PET-OMAD-S (machine-learned potential) predicts that Nb4CN3 in R-3m has a V/N of 10.7 Å³/atom.
DFT-LDA gives MoSeTe in P-6m2 (-1% biaxial strain in the (0001) plane) a V/N of 21.1 Å³/atom.